DFT results

We ran DFT-LDA on ordered BaSn₂.₅Ge₀.₅ (Amm2) and found that its mean interatomic distance between germanium and its 10 nearest neighbouring atoms is 3.247 Å.

We ran r²SCAN on Al1 Ge3 Si4 Ti4 (C2) and found that its mean interatomic distance between germanium and its 10 nearest neighbouring atoms is 2.732 Å and its mean interatomic distance between aluminum and its 10 nearest neighbouring atoms is 2.728 Å.

We ran GGA-PBE on scandium tantalum lead germanide (ScTaPb₃Ge) (C2) and found that its mean interatomic distance between germanium and its 10 nearest neighbouring atoms is 3.179 Å and its mean interatomic distance between lead and its 10 nearest neighbouring atoms is 3.188 Å.

We ran DFT-LDA on barium tin germanide (BaSnGe₂) (Cmcm) and found that its mean interatomic distance between germanium and its 10 nearest neighbouring atoms is 3.138 Å.